formula	space group	system	functional	remark	result
Bi₆La₃SbAs₂	C2/m	(010)-plane biaxial strain: +1%	DFT (PBEsol)	-	lowest q = 0 optical phonon frequency ν_opt (minus sign if imaginary) 25.08 cm-1
InGa2Zn	P4/mmm	on the lattice of InGa2Sn	OFR2	doubtful	avg. Fermi velocity vF 10.46 10⁵ m/s
Sr₃BaO₄	Pm-3m	-	DFT (r2SCAN)	doubtful: two programs disagree under PBEsol	static k value 30.5
In₄NP₂Bi	P3m1	-	PET-MAD-S 1.6 (machine-learned potential)	-	arithmetic mean of the Voigt and Reuss shear moduli 17.24 GPa; polycrystalline Young's modulus (Hill) 47.28 GPa; C11 84.00 GPa; C12 48.11 GPa; C13 43.78 GPa; C33 114.9 GPa
Mo₃Nb₅	P4/mmm	at a pressure of 6 GPa	PET-OMat-S (machine-learned potential)	-	lowest q = 0 optical phonon frequency ν_opt (minus sign if imaginary) 53.28 cm-1
AgCaSb	F-43m	-	PET-OMat-S (machine-learned potential)	-	longitudinal wave velocity of the polycrystalline aggregate 3.778 km/s; S-wave velocity of the polycrystalline material 2.032 km/s; Debye temperature from elastic constants 225.9 K
Bi₃Zr₄Ti₄Sb	Amm2	-	PET-OMat-S (machine-learned potential)	-	E_f -0.23 eV/atom
Ti2Ge	P-62m	-	hybrid DFT (HSE06)	doubtful: it includes the strain energy of another functional's geometry	E_f -0.69 eV/atom
hydrogen (H)	I4/mmm	at a pressure of 3 GPa	DFT-LDA	-	V/N 5.8 Å³/atom
CaSr₂Ba₂O₅	Cm	-	r2SCAN+D3(BJ)	-	E_f -2.94 eV/atom
Al₂CuNi	R3m	-	hybrid DFT (HSE06)	-	E_f -0.10 eV/atom
PtSnCa₂O₆	C2/m	-	hybrid DFT (HSE06)	-	theoretical energy gap 3.24 eV
AgCuB₂Se₄	P-1	-	r2SCAN+SOC	doubtful: it includes the strain energy of another functional's geometry	mixing enthalpy with respect to C2/m CuBSe₂ and C2/m AgBSe₂ -4.009 meV atom⁻¹
ScIn₂YO₆	P1	cell parameters taken from La₂YScO₆	optB88-vdW	-	theoretical energy gap 1.72 eV
Al₃GaAs₄	P-3m1	-	DFT (r2SCAN)	-	mean density of states in a window of roughly ±0.2 eV centred on EF 0.254 states/eV per atom
ScLiTe₂	P-3m1	-	DSH	-	theoretical energy gap 1.51 eV